| Crystal | Symmetry | System | Functional | Remark | Result |
|---|---|---|---|---|---|
| diamond cubic Si | Fd-3m | C on Si's site next to interstitial N, charge 0, spin 1/2, about C1 symmetry, nucleus: Si with 4 Si at 2.35 to 2.37 Å, 5.09 Å from the atom with the most spin | PBEsol on HSE06 geometries | - | Voronoi spin population of the atom 0.017 electrons |
| 4H-SiC | - | pair made of fluorine replacing carbon and a vacant silicon site, 4H polytype, charge +2, spin 3/2, on the hexagonal site of Si and the quasi-cubic site of C, about Cs symmetry, nucleus: Si with 4 C at 1.84 to 1.89 Å, 1.84 Å from the atom with the most spin, mean of 4 alike | HSE06 | a state with opposed spins is lower; not HSE06's ground state | Voronoi spin population of the atom 0.011 electrons; s-orbital spin population in the atom's PAW sphere -0.004 electrons; Np↑ − Np↓ in the atom's PAW sphere -0.008 electrons; d-projected spin magnetization within the atom's PAW sphere 0.012 electrons |